Calculated properties

At the PET-MAD-S 1.6 (machine-learned potential) level, tetragonal Al6 Nb2 Ni3 Rh1 (space group I4mm) shows a softest optical mode frequency at q = 0 (negative if unstable) of 125.8 cm^-1.